Ni diffusion in bulk bcc W by DFT (PBEsol) (remark: the same calculation in r2SCAN missed its lab check) => migration energy of the Ni–vacancy pair on W sites 1.58 eV, migration barrier of the Ni interstitial or interstitialcy 0.10 eV